Computed values

compound  case  theory  remark  segregation energy at the most favorable segregation site, referenced to the lowest-energy bulk Rh site (negative means segregation is favorable) [eV]
N-doped Σ5 (310)[001] symmetric tilt grain boundary in fcc Rh  1.09 solute atoms per nm²  r²SCAN  this method missed its lab check  -1.34